Computed values

WMo3Te8 (Pmm2, No. 25) (+2% [001] uniaxial strain) was studied in HSE06@PBE (remark: doubtful: the step to a band edge, which was taken from another method's bands, may not hold here), where its computed band gap equals 1.09 eV. VW2MoSi8 (P2/m, No. 10) was studied in DFT (LDA) (remark: doubtful: it includes the strain energy of another functional's geometry), where its energy of formation equals -0.48 eV per atom. Ta2TiCo9 (P-3m1, No. 164) (+2.4% [0001] uniaxial strain) was studied in SevenNet-l3i5 (machine-learned potential), where its volume equals 12.1 Å³ per atom. Within PET-OMAD-S (machine-learned potential), a nanosheet of BiSbTe3 (+3% equibiaxial in-plane strain) is found to have an energy relative to the unstrained cell of 10.18 meV/atom and a mean in-plane stress, positive in tension of 1.635 N/m. Within DFT (PBEsol), InGaAlP3 (P3m1, No. 156) (biaxially strained by -2% in the (0001) plane) is found to have a hole mass (harmonic mean over directions) of 0.256 m_e, an energy relative to the unstrained cell of 9.553 meV/atom and a mean in-plane stress, positive in tension of -3.535 GPa. Within r2SCAN+rVV10, In3SbSe3Te3 (Pm, No. 6) (keeping the Bi3SbSe3Te3 lattice) (remark: without LO-TO splitting) is found to have a top optical phonon of 187 cm⁻¹. CuZnAs (F-43m, No. 216) was studied in DFT (PBEsol), where its density equals 6.886 g/cm³, its mean distance to the nearest neighbour equals 2.518 Å, its lattice constant a equals 5.815 Å and its mean distance from the Cu site to its 4 nearest neighbours equals 2.518 Å. As measured, CuZnAs (F-43m) has a = 5.872 Å (cubic). Within GW (G₀W₀@PBE), zinc-blende AlAs (F-43m, No. 216) (at 3 gigapascals) is found to have a computed smallest direct gap of 3.034 eV. In the lab, AlAs (zincblende, F-43m) at ambient pressure shows a smallest direct gap of 3.14 eV (300 K, transmission). KYTi2O6 (P4/mmm, No. 123) (at 6 gigapascals) was studied in HSEsol, where its computed smallest direct gap equals 3.551 eV. Within DFT (PBE), wurtzite AlSb (biaxially strained by -1.2% in the (11-20) plane) is found to have a strain normal to the (11-20) plane of 0.794 %. WMo3 (P2/m, No. 10) (biaxially strained by +0.75% in the (001) plane) was studied in DFT (PBE), where its density of states within about 0.2 eV of the Fermi level equals 0.589 states/eV per atom. Within DFT (r2SCAN), IrNiGeSi (Pmc21, No. 26) (+3.6% [001] uniaxial strain) (remark: doubtful) is found to have an energy relative to the unstrained cell of 11.10 meV/atom. Within DFT (PBEsol), CoPt2NiSi2 (R3m, No. 160) is found to have a volume of 13.5 Å³ per atom. CuZn2ScSe4 (I-42m, No. 121) (biaxially strained by -2% in the (001) plane) was studied in DFT (PBE) (remark: doubtful), where its mean in-plane stress, positive in tension equals -1.057 GPa. Hg4Zn2Se3Te3 (Pm, No. 6) (biaxially strained by +2% in the (100) plane) was studied in DFT (PBEsol), where its computed band gap equals 0.00 eV. Ni3Pd (P-3m1, No. 164) was studied in PET-OMat-S (machine-learned potential), where its shear modulus (Hill average) equals 61.61 GPa, its Young's modulus (Hill average) equals 166.6 GPa, its elastic constant C11 equals 291.2 GPa, its elastic constant C12 equals 154.1 GPa, its elastic constant C13 equals 123.7 GPa and its elastic constant C33 equals 305.6 GPa.